First-principles data

crystal, theory, ΔEQ(¹¹⁹Sn) [mm/s]
rhombohedral K2Sn2O3, r2SCAN+rVV10, 1.89